Simulation summary

Crystal & System & Method & Remark & Quadrupole coupling C_Q of ¹¹⁵In [MHz] \\
\hline
amorphous In-Ga-Zn-O (In:Ga:Zn = 5:1:6) & In atom (bonded to 5 O at 2.08 to 2.26 Å), defect-free, quenched sample 4 & r2SCAN with semicore states & such values missed their lab check, which had only other elements; a learned potential made the glass; the sign means little, as η is near 1 & 148 \\